Computed values

Within PBE+D3(BJ), a two-dimensional structure of alpha-tin monoxide (P4/nmm) (5 layers thick) is found to have a cleavage energy of 0.59 J/m2.
A two-dimensional structure of epsilon-indium monoselenide (1 monolayer) was studied in PBE+D3, where its cleavage energy equals 0.29 J/m2.
A two-dimensional structure of MnCrAl₂O₄Cl₄ (Fmm2) (2 layers thick) was studied in rVV10, where its cleavage energy equals 0.30 J/m2.
A two-dimensional structure of GeIn₂Te₄ (R-3m) (2 layers thick) was studied in r2SCAN+rVV10 (remark: doubtful), where its cleavage energy equals 0.31 J/m2.
A two-dimensional structure of SnSSe (Pmn2₁) (2 layers thick) was studied in PBE+D3(BJ), where its cleavage energy equals 0.34 J/m2.
A sheet of BAs (P-6m2) (2 layers) was studied in rev-vdW-DF2, where its cleavage energy equals 0.31 J/m2.
A two-dimensional structure of ordered Sn₀.₅Ge₀.₅Bi₂Te₄ (Cm) (2 layers thick) was studied in r2SCAN+D3(BJ), where its cleavage energy equals 0.36 J/m2.
A two-dimensional structure of ordered Sb₂S₁.₅Te₁.₅ (Cm) (2 layers thick) was studied in MACE-MPA-0+D3(BJ) (machine-learned potential), where its cleavage energy equals 0.47 J/m2.